With RPA@PBEsol, we obtain for FePt (Pm-3m) (remark: not the ground state; doubtful: it includes the strain energy of another functional's geometry) an energy relative to the P4/mmm structure of 171.8 meV/atom.

With rev-vdW-DF2, we obtain for HgCl<sub>2</sub> (mercury dichloride) (Fm-3m, no. 225) (remark: doubtful: two programs disagree under rev-vdW-DF2) an energy relative to the Pnma structure of 237.3 meV/atom.